DFT results

DFT (r2SCAN) gives a dilute P solute in W2N3 (Cm) a ΔH_sol(P on N site) of 1.08 eV, an E_sol(P_N) at the solubility limit of 1.85 eV and a volume change per P atom substituting for N of 5.6 Å3. r2SCAN+rVV10 gives RbCu₂TaTe₄ (Ama2) a V/N of 30.9 Å³/atom. DFT (r2SCAN) predicts that the (001) face of MgPt₅As (P4/mmm) has a work function Φ of 5.20 eV. DFT-PBEsol gives Sc5Ge3 (P63/mcm) a density of 4.70 g/cm3, an E_compound − E_competing phases of -122 meV per atom and a total DOS at the Fermi energy of 0.59 per eV per atom. DFT (r2SCAN) gives the (110) surface of Li3AsO4 (Pmn21) a specific surface energy of 0.55 J m-2. hybrid DFT (HSE06) gives K2CeTe3O12 (R-3m) a calculated smallest valence-to-conduction band separation at the same k-point of 3.48 eV and a calculated Eg (with SOC) of 3.45 eV. the study of a molecule's splitting in DFT (r2SCAN, on a path from the gas that only a learned potential relaxed) gives the (100) surface of BiZr2O2 (I4/mmm) (remark: on (100)) a r2SCAN E_act for surface dissociation of H₂ (gas-phase initial state) of 0 eV. r2SCAN+U predicts that the (0001) surface of NiAsO3 (P-31m) has a work function Φ of 5.89 eV. DFT (r2SCAN) predicts that Heusler Co₂FeGe has a rigidity modulus of 102 GPa and a modulus of elasticity in tension of 265 GPa. r2SCAN+rVV10 predicts that Li₂InAlS₄ (I4̄) has a density of 2.81 g/cm3, an E_compound − E_competing phases of 1 meV per atom and an energy of cohesion of 4.03 eV per atom. DFT (r2SCAN) gives the (150) face of TiReB (Cmcm) a work function Φ of 4.68 eV. DFT (r2SCAN) gives the (110) face of LaMg₄Al₂ (P4₂/mnm) a specific surface energy of 0.96 J m-2.